Computed values

hybrid DFT (HSE06) predicts that the (110) surface of Pd8Zn2Sb (C2/m) (3.9 Å film) has a work function φ of 4.68 eV.